Simulation summary

Rb₂LiCuMg₂Te₃Se [P1, No. 1] | r²SCAN+rVV10 | ΔEf: -1.1 eV atom⁻¹
RhPtB₂ [C2/m, No. 12] | r²SCAN | ΔEf: -0.2 eV atom⁻¹
Cs₈Sn₇TeI₈O₄₈ [P3, No. 143] | r²SCAN | ΔEf: -1.1 eV atom⁻¹
Mg₈In₁₁Sn₈As₂₇ [I4̄m2, No. 119] | r²SCAN+rVV10 | ΔEf: -0.4 eV atom⁻¹
Cd₁₃TeS₁₂ [R3̄, No. 148] | r²SCAN+rVV10 | ΔEf: -0.7 eV atom⁻¹
Bi₁₂MnGa₁₁O₄₈ [Cmmm, No. 65] | HSE | ΔEf: -1.2 eV atom⁻¹
SrPtO₃ [Pnma, No. 62] | r²SCAN | ΔEf: -1.7 eV atom⁻¹
Ti₃N₄ [R3̄m, No. 166] | r²SCAN | ΔEf: -1.5 eV atom⁻¹
Ba₂GaVN₄ [Cmc2₁, No. 36] | r²SCAN | ΔEf: -1.1 eV atom⁻¹
BeGaPSe [R3m, No. 160] | r²SCAN+rVV10 | ΔEf: -0.7 eV atom⁻¹
delafossite AgScO2 [R-3m] | r²SCAN | ΔEf: -2.5 eV atom⁻¹
HfO₂ [R3̄, No. 148] | SCAN | ΔEf: -3.6 eV atom⁻¹; vs measured: HfO2 (phase not stated): formation enthalpy = -266 kcal/mol (298 K)
Fr5SbTe4 [Cm] | r²SCAN+D4 | ΔEf: -0.9 eV atom⁻¹
KBi2 [P21/m] | r²SCAN+rVV10 | ΔEf: -0.3 eV atom⁻¹
CuZnScS₃ [R3m, No. 160] | r²SCAN | ΔEf: -1.3 eV atom⁻¹
Mo2Tc2C3 [P-6m2] | r²SCAN | ΔEf: -0.1 eV atom⁻¹